- excess Y atom in non-crystalline Ta2O5, midgap Fermi level: PBEsol on r2SCAN geometries (remark: not checked against measurements; a learned potential made the glass) ground-state charge state 3 e
- excess Co atom in non-crystalline ZrO2, midgap Fermi level: PBEsol on r2SCAN geometries (remark: not checked against measurements; a learned potential made the glass) ground-state charge state 2 e